- gaseous AlH(NEtMe2), name: (ethyldimethylamine)hydridoaluminium: B2GP-PLYP-D3(BJ)//ωB97X-D3(BJ) (remark: not checked against measurements; more diffuse functions might bind the anion more; the ion is at best metastable; a dipole-bound anion wouldn't show in this basis) adiabatic electron affinity (AEA) with the anion as a loose complex of fragments -0.44 eV
- gaseous AlCl2(dmp), name: dichloro(3-dimethylaminopropyl)aluminium: B2GP-PLYP-D3(BJ)//ωB97X-D3(BJ) (remark: not checked against measurements; the ion is at best metastable; a dipole-bound anion wouldn't show in this basis) adiabatic EA -0.63 eV
- gaseous AlCl(NH2)2, name: diamidochloroaluminium: ωB97M-V//ωB97X-D3(BJ) (remark: not checked against measurements; the ion is at best metastable) adiabatic EA -0.13 eV, VDE of the anion 1.13 eV
- gaseous GaH(NH2)2, name: diamidohydridogallium: r2SCAN-D4//ωB97X-D3(BJ) (remark: not checked against measurements; the ion is at best metastable) adiabatic EA -0.17 eV, VDE of the anion 0.57 eV